Formula & Symmetry & Case & Method & Remark & Result \\
\hline
low-density non-crystalline InGaZnO₄ (mass density 5.24 g/cm³) & - & O atom (bonded to 2 Ga and 1 Zn; 2.44 Å from the defect) at an O vacancy holding one H (charge -1; as H on metal; the missing O was bonded to 2 In and 2 Zn; nearest metals In at 1.7 Å, Zn at 1.8 Å, In at 2.1 Å, Zn at 2.3 Å and Ga at 3.4 Å) & LAK on r2SCAN geometries & such values missed their lab check; a learned potential made the glass; it may ionize in a larger cell; metals trap two of the electrons, and in HSE06 such forms are almost never as stable as charge +1 & NQCC C_Q for ¹⁷O 5.73 MHz \\
monoclinic TaS3 & P21/m & r2SCAN structure, axes b < a < c & r2SCAN + Boltzmann transport with a constant relaxation time & this method missed its lab check on Hall coefficients for a constant mean free path; without dispersion, so weakly bound layers or chains may lie too far apart; a component's sign depends on the scattering that is assumed; so anisotropic that a polycrystal's value can lie far from the mean; numerically unsure, as it hardly conducts in one direction & orientation-averaged normal Hall coefficient at 295 K (low field, negative for n-type conduction) -20.9 ×10⁻¹⁰ m³/C \\
amorphous SiBCN with 8 at.% H (Si₂₈B₂₄N₅₄C₈H₁₀ model) & - & reaction B-C + H2 → B-H + H-C of one molecule with one B-C bond, one representative bond, d(B–C) = 1.57 Å, attacked B bound to 2 N + 1 C, leaving C to 2 B + 2 Si, angles to the bond at C = 108°, 113°, 114° & r2SCAN+rVV10 & this method missed its lab check on reaction energies; the glass is a bond-switching model; this glass's gap and easiest reactions may be those of defects & ΔE_r with respect to the isolated gas molecule and the empty glass host (exothermic if < 0) 0.03 eV \\
NHNH adsorbed on Ir(211) & - & - & optB88-vdW//rev-vdW-DF2 & the same calculation in rev-vdW-DF2 missed its lab check & adsorbate binding energy (negative = attractive) -2.96 eV; E_form using NH₃ gas and H₂ gas as references 0.22 eV \\